Computed values

BEEF-vdW run on MgTa2Pd9 (P4/mmm) finished: DOS within ~0.4 eV of EF = 0.562 states/eV per atom